Simulation summary

Formula  Space group  Case  Method  Substitutional energy [eV]
CaNb2Ru3  P4/mmm  Ir substituting for Ru (14-fold site), 1 in 12  DFT (PBEsol)  -0.02